Calculated properties

Within LAK on r2SCAN geometries, an O atom (bonded to 2 In and 2 Ga; 3.16 Å from the defect) at interstitial H (charge -1; as a hydroxyl; nearest metals Ga at 2.4 Å, Ga at 2.5 Å, Zn at 2.5 Å, Ga at 2.6 Å and In at 2.7 Å) in amorphous InGaZnO₄ quenched at 3 K/ps (remark: such values missed their lab check; a learned potential made the glass; metals trap two of the electrons, and in HSE06 such forms are almost never as stable as charge +1; includes a lasting rearrangement of the glass) is found to have a ¹⁷O quadrupole coupling C_Q (eQV_zz/h) of 3.25 MHz.